Calculated properties

compound; symmetry; system; functional; LDA decomposition energy (compound minus competing-phase mixture) [meV per atom]
ZnAlPS; R3m; compare: mixture; LDA against the same mixture relaxed again; -7
HfTiO4 (hafnium titanium oxide); P21212, orthorhombic; compare: mixture; LDA against the same mixture relaxed again; 56
Y4Ga2O9 (yttrium gallium oxide); P21/c, monoclinic; compare: mixture; LDA against the same mixture relaxed again; 44
AlB2-type TaB2; P6/mmm; compare: mixture; LDA against the same mixture relaxed again; 29
intermetallic CaFe3Al9; C2/m, monoclinic; compare: mixture; LDA against the same mixture relaxed again; 25
MnFe2Ge3; Cmmm; compare: mixture; LDA against the same mixture relaxed again; -149
chalcopyrite MgGeAs2; -; compare: mixture; LDA against the same mixture relaxed again; 33
TiSn2O4 (titanium tin oxide); P42/mbc, tetragonal; compare: mixture; LDA against the same mixture relaxed again; -5